Calculated properties

We ran PBE0-D3(BJ) on r²SCAN+rVV10 geometries on the reaction Hf-O + H2S → Hf-SH + H-O of one molecule with one Hf-O bond in a-HfO2 (scission of a representative 2.01 Å bond, with 5 O around the attacked hafnium and 3 Hf around the leaving oxygen, whose other bonds lie 104° and 137° from it) (remark: a learned potential made the glass; the attacked bond doesn't fully break) and found that its computed gap of the cell at Γ (at the transition state) is 5.69 eV and its computed gap of the cell at Γ (in the product) is 6.10 eV. We ran RPBE on r²SCAN geometries on Ru on Si's site in TiSi2 (Cmcm) (the lowest of the inequivalent sites, rich limits set by the pure elements or spontaneous vacancies, ignoring other compounds) (remark: not checked against measurements) and found that its solution energy (Ti-rich, Ru from bulk Ru) is -0.76 eV and its solution energy (Si-rich, Ru from bulk Ru) is -0.07 eV. When the band of the antisymmetric deformation of CH3 bonded to Si (2 modes per cell) at the reacting site after the step SiH3CH3(g) → SiH3* + CH3* (at the two atoms of one dimer (bare Si and bare Ge)) on otherwise H-covered Si(001)-2×1 (2.4 nm² cell) is calculated with GGA-PBEsol (remark: the product may have lower forms), the harmonic wavenumber (intensity-weighted mean) is 1371 cm-1. When thermal ALD of Ru on Ru(0001) from Ru(chd)(CO)3, then HCOOH (doses: 10 Pa for 2 s then 100 Pa for 10 s, with 5 s purges, chd: 1,3-cyclohexadiene) is calculated with a mean-field microkinetic model on r²SCAN+rVV10//rev-vdW-DF2 (worse than guessing on published processes) (remark: this model missed its lab check; the model has no sink for the precursor's carbon, so any that stays limits growth; unlimited, CVD-like growth from an endless supply of gas, with solid C favoured; not yet steady), the net Ru growth per cycle (300 °C) is 9500 atoms/nm². When a Ru-for-Si substitution in 4H-carborundum (4H polytype, silicon h site, +1 charge state with 1 unpaired spin) is calculated with HSE06 (partly with r²SCAN force constants) + T-matrix (remark: not checked against measurements; the defect's scattering is probably a little low; a charged defect's resonance can depend on the cell's size; leaves out scattering by the defect's spin or reorientation; rough, as its electronic state depends on the k-points; the force constants are rough), the lowest resonant phonon-scattering frequency (sharp or broad, from the scattering phase shifts) is 4.3 THz. We ran HSE on Cl on Se's site next to interstitial H in 2H-WSe2 (P63/mmc) (2H polytype, at the measured lattice, charge 0, Cs symmetry) and found that its bond length H-W (at the defect) is 1.614 Å and its bond length Cl-H (at the defect) is 1.916 Å. When interstitial O near the interface of HfO2/SiO2 on Si(110) (1.6 Å into the amorphous HfO2 from interface 3, the second interface of SiO2 with HfO2, bonded to 2 Hf + 1 O at charge 0, bonded to 3 Hf at charge -2) is calculated with HISS (remark: one site in one model; one charge is only metastable; the defect moves or rebonds away from this site; its depth differs with its charge; the same calculation in HSE06 missed its lab check), the transition level above valence band of Si (-1/-2) is -0.89 eV. We ran r²SCAN on an excess Mg atom in non-crystalline Ru46W28N26 (inserted into the largest voids, then relaxed, average over sites) (remark: a learned potential made the glass) and found that its Bader charge of Mg (at rest) is 1.66 e, its Bader volume of Mg (at rest) is 4.9 Å³, its magnetic moment of Mg (at rest) is 0 μB and its distance from Mg to its nearest atom (at rest) is 2.06 Å. We ran r²SCAN on an O atom (bonded to 2 Ga and 1 Zn; 2.99 Å from the defect) at an O vacancy with one H 2.9 Å away (charge -1; as H on metal; the missing O was bonded to 1 In, 1 Ga and 2 Zn; the metals nearest to the vacant site are Ga at 1.7 Å, In at 1.9 Å, Zn at 2.2 Å, Zn at 2.3 Å and In at 3.6 Å) in amorphous In-Ga-Zn oxide (In:Ga:Zn = 3:2:1) (remark: such values missed their lab check; a learned potential made the glass; it may ionize in a larger cell; metals trap two of the electrons, and in HSE06 such forms are almost never as stable as charge +1) and found that its quadrupole coupling C_Q of ¹⁷O is 6.17 MHz and its field-gradient asymmetry η is 0.50. When a Sr-for-Zr substitution in m-zirconium(IV) oxide (charge -1, spin 1/2, about C1 symmetry, nucleus: O with 1 O at 2.09 Å and 4 Zr at 2.20 to 2.44 Å, 2.09 Å from the atom with the most spin) is calculated with r²SCAN on HSE06 geometries (remark: this charge is never the stable one; in a test radical the isotropic part was over 25% off the all-electron value), the isotropic ¹⁷O hyperfine coupling a is -96.7 MHz and the axial ¹⁷O hyperfine coupling b (A∥ = a + 2b) is -66.1 MHz. We ran r²SCAN on Sb substituting for Si at the coincidence interface of tetragonal WSi2(110) with N-terminated TiN(111) (substituting for Si 1.9 Å from the interface plane, one solute atom per 0.71 nm², matched at 4:9 surface cells, rotated by 0.2°, TiN strained by 1.2% and 0.4%) (remark: not checked against measurements; an idealized interface, with no sites tried inside the TiN) and found that its segregation energy from a substitutional site in bulk WSi2 (negative if bound) is -0.75 eV. When CH3OH* → CH3* + OH* on (CH3)3CN/Mo(110) ((CH3)3CN precoverage = 2.9 nm⁻²) (slab cell with a surface area of 1.75 nm²) is calculated with harmonic transition-state theory on RPBE//rev-vdW-DF2 (remark: a structure isn't fully relaxed; a lower path, on which other bonds change too, may exist; the reactant is unbound in this method, so this means little), the log10 of the forward rate constant in s⁻¹ (200 °C) is 2.0, the log10 of the forward rate constant in s⁻¹ (300 °C) is 4.1 and the log10 of the forward rate constant in s⁻¹ (400 °C) is 5.6. We ran HSE06 ΔSCF on r²SCAN geometries on a pair made of a Si-for-Y substitution and a vacant O site in cubic yttrium sesquioxide (charge -3, on the Y site with 6 O at 2.25 to 2.33 Å, atom: Si with 1 O at 1.77 Å and 4 Y at 2.82 to 2.99 Å, part of the defect) (remark: such values missed their lab check; the frozen core may make Si's shifts 10 to 20% too large) and found that its core-level Si 2p binding-energy shift (relative to Si on Y's site at charge +1) is -5.23 eV. When the gas-phase dissociation CoCp(N2) → CoCp + N2 is calculated with CCSD(T)//ωB97X-D3(BJ) (remark: not checked against measurements; some of this molecule's thresholds have a large triples correction), the bond dissociation energy at 0 K is 1.08 eV. We ran PBE0-D3(BJ)/SMD//B3LYP-D4 on the aqueous cleavage of the B-O bond of BF2-OSi(OH)3 (a cluster model of borosilicate glass) by two HF (3 additional explicit water molecules, 1 M preassociated etchant, associative pathway) (remark: this method missed its lab check; in ωB97M-V/SMD it lies below a neighboring minimum, so is no barrier from that side) and found that its Gibbs energy of the second transition state relative to the separated reactants (2 H transfers, 25 °C) is -24.5 kJ/mol. We ran rev-vdW-DF2 on the band of the rock of CH3 bonded to C (mixed with the twist of CH2 bonded to C and Zn; twist of CH2 bonded to C and Rh; the highest in wavenumber of 4 such; 2 modes per cell) at the reacting site after the step ZnEt2 → ZnEt* + Et* on clean Rh(111) surface (1.0 nm² per periodic cell) (remark: such values missed their lab check in r2SCAN+rVV10; the product may have lower forms) and found that its harmonic wavenumber (intensity-weighted mean) is 1189 cm-1. We ran r²SCAN on HfO2:(Ca,W) in the polar Pca2₁ phase, on 6.25% and 6.25% of cation sites respectively (zero stress, single Hf28Ca2W2O64 SQS, homogeneous polarization switching via the tetragonal phase) (remark: not checked against measurements) and found that its switching barrier is 45.1 meV per formula unit, its energy of the reversed state relative to the start, with the dopants left in place is -9.1 meV per formula unit and its spontaneous polarization (half the charge switched along c) is 50.9 μC/cm². When a missing gallium atom in the gallium-terminated core of the 90° Shockley partial in gallium(III) antimonide (GaSb) (F-43m, no. 216) (Burgers vector 1/6⟨112⟩, line along ⟨110⟩, glide plane (111), core structure: glide set, with the double-period reconstruction, one defect per 17.3 Å of line) is calculated with HSE06 on r²SCAN geometries (remark: not checked against measurements; includes the potential of a charged line, which depends on the cell; an electronic state is unsure), the transition level above the bulk valence band (+1/-1, at the core) is 0.46 eV. We ran RPBE on rescaled r²SCAN geometries on one boron atom introduced into the amorphous Al60Ti40 structure (in one cell, at the highest saddle of the easiest endless path, with nearby atoms Al 2.13, Al 2.18, Ti 2.23, Ti 2.46, Ti 2.55, Ti 2.58 Å away, without zero-point energy) (remark: not checked against measurements; a site's energy may be too low, if the glass itself settled; a most stable site has a host atom moved to another place, and a lower one may have been missed; a learned potential made the glass) and found that its activation energy of diffusion is 2.02 eV. We ran r²SCAN on Ti at the grain boundary of a Σ7 (321)[-111] symmetric tilt bicrystal of fcc Ir (1.21 at/nm² of solute) (remark: this method missed its lab check; the solute's site lies off the boundary plane) and found that its segregation energy from its most stable site in bulk Ir (negative if bound) (most stable site) is -0.03 eV. When an Ir-for-Al substitution in alpha-aluminum(III) oxide (R-3c, no. 167) (charge -3, spin 1/2, about C1 symmetry, nucleus: Ir with 3 O at 1.98 to 2.25 Å, part of the defect and with the most spin) is calculated with PBEsol on HSE06 geometries (remark: transition-metal guests' couplings missed their lab check; this charge is never the stable one; the orbital term is left out, and may be large; the isotropic part lacks core polarization), the axial ¹⁹³Ir hyperfine coupling b (A∥ = a + 2b) is -15.7 MHz. We ran r²SCAN on the recoil ejection of AlCl from the surface of (111)-oriented aluminum with 10.9 × 10¹⁴ chlorine atoms/cm² added to its bare surface (kick along the outward normal to the group fragment of 1 Al and 1 Cl as a whole with ligands that it shared with its neighbours, which has 7 Al-Al and 1 Cl-Al bonds to the surface and whose Al lies 5.66 Å below the highest atom, 0.83 nm² cell at 0 K) and found that its mean length of its Al-Al bonds to the surface (before the kick) is 2.79 Å, its length of its Cl-Al bond to the surface (before the kick) is 2.37 Å, its Al-Cl bond length within the group (before the kick) is 2.34 Å, its total Bader charge of the group (before the kick) is -0.61 e, its Bader charge of the kicked Al (before the kick) is 0.26 e and its mean Bader charge of the Al bonded to it (before the kick) is 0.17 e. We ran r²SCAN on a pair made of a Cl-for-O substitution and a vacant O site in zircon-type ZrSiO4 (at the energy minimum of the migration path) (remark: not checked against measurements) and found that its lowest principal value of the elastic dipole (positive if it expands the crystal) (charge +1, Fermi level at the valence band top) is -2.1 eV, its middle principal value of the elastic dipole (positive if it expands the crystal) (charge +1, Fermi level at the valence band top) is 5.0 eV and its highest principal value of the elastic dipole (positive if it expands the crystal) (charge +1, Fermi level at the valence band top) is 21.9 eV. We ran r²SCAN+rVV10 on the reaction La-O-H* + LaCp3 → La-O-La(C5H5)2* + CpH (next cycle's ligand exchange; following O-H* + LaCp3 → O-La(C5H5)2* + CpH and then O-La(C5H5)2* + H2O → O-La(C5H5)(OH)* + CpH and then O-La(C5H5)(OH)* + H2O → O-La(OH)2* + CpH; the grafted La is bonded to two O and two OH of the surface) on α-cristobalite SiO2(101) with 4.9 single silanols per nm² (1.63 nm² cell) (remark: the reference surface relaxed to a lower form; the starting fragment isn't quite the equation's) and found that its zero-point correction to the activation barrier (from the adsorbed state) is -0.16 eV, its zero-point correction to the transition-state energy (relative to the separated reactants) is -0.13 eV, its zero-point correction to the adsorption energy before reaction is 0.02 eV and its zero-point correction to the reaction energy (from the separated reactants to the separated products) is -0.06 eV.